DFT results

amorphous SiO2 with 4.1 OH per nm², reaction C10H23Si* + H2O → C10H24OSi + H* at a full inhibitor layer of (dimethylamino)dimethyl(octyl)silane (bound by SiMe2(nOct)(NMe2) + H* → SiC10H23* + C2H7N; 2.8 per nm²), 1.45 nm² cell, gas at 10 Pa by transition-state theory on optB88-vdW//r2SCAN+rVV10 (remark: r2SCAN+rVV10 missed its lab check on layers' densities and losses; one patch of a glass that a learned potential made; the reference surface relaxed to a lower form; the slab has a lower form) -> base-10 logarithm of the per-site net rate in s⁻¹ at 150 °C, assuming no competing reactions -10.2, base-10 logarithm of the per-site net rate in s⁻¹ at 250 °C, assuming no competing reactions -7.8, base-10 logarithm of the per-site net rate in s⁻¹ at 350 °C, assuming no competing reactions -6.6, base-10 logarithm of the per-site net rate in s⁻¹ at 450 °C, assuming no competing reactions -5.7